First-principles data

r²SCAN predicts that LaYScAlO6 in P-1, No. 2 has a volume of 11.7 Å³ per atom.

r²SCAN gives YU2C3 in I4/mmm, No. 139 (without spin polarization) a volume of 15.4 Å³ per atom.

r²SCAN predicts that Nb2PS in Pmm2, No. 25 (partner: Al(001)) has a work of adhesion to Al(001) by r2SCAN of 3.22 J/m².

r2SCAN+rVV10 gives the fcc Al (111)/fluorite CaF2 (111) interface a shortest distance across of 1.93 Å and an interface dipole of 1.25 eV.

HSE06 with spin-orbit coupling where it matters, at 300 K gives Mg3Al2SnTe8 in P-4 (carriers: electrons) a density-of-states mass of the electrons in HSE06 of 0.28 mₑ.

r2SCAN+rVV10 predicts that the tetragonal GeO2 (100)/cubic PbTe (100) interface has a work of separation of 0.404 J/m², a shortest distance across of 2.84 Å and an interface dipole of 0.557 eV.

r2SCAN+rVV10 predicts that Fm-3m TaN(100) on P63mc GaN(10-10) has a shortest distance across of 1.95 Å and an interface dipole of -1.12 eV.

r2SCAN+rVV10 with HSE06 band edges gives tetragonal Zr3Te (100) on a cubic BeSe (100) substrate (remark: this method failed a lab check: a barrier's change between two metals on one substrate) an electron barrier of 1.38 eV and a hole barrier of 1.95 eV.

r2SCAN+rVV10 predicts that the rock-salt MgO (100)/tetragonal Sr2TiO4 (001) interface has a work of separation of 0.572 J/m², a shortest distance across of 2.32 Å and an interface dipole of 0.962 eV.

r2SCAN+rVV10 with HSE06 band edges predicts that tetragonal BiOI (001) on rhombohedral NaYS2 (10-14) has a valence offset (film less substrate) of -1.39 eV and a conduction offset (film less substrate) of -2.56 eV.

r2SCAN+rVV10 with HSE06 band edges gives P-6m2 TaN(10-10) on Fm-3m MgO(100), fit 2 (remark: this method failed a lab check: a barrier's change between two metals on one substrate) an electron barrier of 5.48 eV and a hole barrier of 1.21 eV.

r²SCAN gives NbW9 in Cmmm, No. 65 a bulk modulus of 304 GPa.

r2SCAN+rVV10 gives the cubic TiC (100)/hexagonal AlN (10-10) interface a shortest distance across of 1.55 Å and an interface dipole of 0.665 eV.

r2SCAN+rVV10 gives Fm-3m CdF2(110) on F-43m GaP(110) a work of separation of 1.47 J/m², a shortest distance across of 1.92 Å and an interface dipole of -0.933 eV.

r2SCAN+rVV10 with HSE06 band edges gives orthorhombic CaTiO3 (010) on β-In2S3 (001) a valence offset (film less substrate) of -1.03 eV and a conduction offset (film less substrate) of 0.963 eV.

r2SCAN+rVV10 predicts that the β-Ba2TiO4 (001)/β-SiB3 (110) interface has a work of separation of 1.84 J/m², a shortest distance across of 1.48 Å and an interface dipole of -3.33 eV.